Computed values

Calculations on Ir_5 on low-temperature (α) cristobalite SiO2(101), 4.9 F·nm⁻² (most stable structure located, not reacted with the substrate) with r2SCAN+rVV10 (remark: this method missed its lab check; rests on an intact structure that is metastable against reacting with the surface) yield an energy to split into supported clusters of 3 and 2 atoms of 5.01 eV.
Calculations on a supported Rh_5 cluster on a single layer of MoTe2 (most stable structure located, not reacted with the substrate) with rev-vdW-DF2 (remark: the same calculation in r2SCAN+rVV10 missed its lab check; rests on an intact structure that is metastable against reacting with the surface) yield an energy to split into supported clusters of 3 and 2 atoms of 0.68 eV.
Calculations on Cu_5/1T-PtSe2 (monolayer) (most stable structure located, not reacted with the substrate) with r2SCAN+rVV10 (remark: this method missed its lab check; rests on an intact structure that is metastable against reacting with the surface; the flat form isn't level) yield an energy to split into supported clusters of 3 and 2 atoms of 1.60 eV.
Calculations on a 5-atom Pd nanocluster on the CH3-capped Si(111) surface, one CH3 per top Si atom (most stable structure located, not reacted with the substrate) with rev-vdW-DF2 (remark: the same calculation in r2SCAN+rVV10 missed its lab check; may include a change of the surface itself; a much lower form may have been missed; rests on an intact structure that is metastable against reacting with the surface) yield an energy to split into supported clusters of 3 and 2 atoms of 2.46 eV.